First-principles data

tetragonal Zn₂AgY₃(110) slab in P4/mmm, tetragonal, 7.5 Å thin film / hybrid DFT (HSE06) / mean density of states in a window of roughly ±0.2 eV centred on EF: 0.805 states/eV per atom
tetragonal CuIrSc₂ in P4/mmm, tetragonal, neutral copper vacancy, supercell of 32 atoms / DFT (r2SCAN) / average outward displacement of the defect's nearest neighbors: -0.049 angstrom / largest displacement magnitude among host-lattice atoms: 0.061 angstrom
tetragonal HfBa₂Se₄ in I4/mmm, tetragonal / DFT (r2SCAN) / calculated band gap: 0.84 eV
cadmium selenide, slab cut parallel to the (101̄0) plane, approximately 11 Å thick, with Te on the outermost Se sites / DFT (LDA) / electron affinity χ: 4.50 eV
monoclinic V₂Co₂MgO₈ in C2/m, monoclinic, germanium replacing vanadium, 1/4 substitution / DFT (r2SCAN) / unit-cell parameter a: 9.850 angstrom / unit-cell edge length b: 5.893 angstrom / lattice constant c: 5.753 angstrom / ⟨d⟩ from the doped site to its 4 NNs: 1.773 angstrom / volume change per atom: -1.014 %
rhombohedral ReNb₈N₉ in R3m, rhombohedral, far configuration / hybrid DFT (HSE06) (remark: doubtful: it includes the strain energy of another functional's geometry) / binding energy Eb of the defect pair (negative for attraction): 1.027 eV
cubic GaPd₂Mg(110) slab in Fm3̄m, cubic, 6.5 Å thin film / DFT (LDA) / mean density of states in a window of roughly ±0.2 eV centred on EF: 0.419 states/eV per atom
tetragonal CdCs₃Cl₅ in I4/mcm, tetragonal, lithium replacing cadmium, 1/4 substitution / DFT (r2SCAN) / ΔE_sub: 0.84 eV
tetragonal lutetium pyrosilicate in P4₃2₁2, tetragonal / DFT (r2SCAN) / formation energy per atom: -3.48 eV per atom
rhombohedral Bi₃In₃Se₈ in R3̄m, rhombohedral, silicon replacing bismuth, 1/6 substitution / DFT (r2SCAN) / ΔE_sub: 0.93 eV
B1 zinc oxide / optB88-vdW / calculated widest band gap in the vicinity of the Fermi level: 0.973 eV / calculated energy gap between occupied and unoccupied states: 0.973 eV [expt.: ZnO (phase not stated): band gap = 3.2 eV (near room temperature)]
Na3CrO4 in I-42m, (100) surface, 10.0 Å film / DFT (r2SCAN) / E_surf: 0.67 J/m^2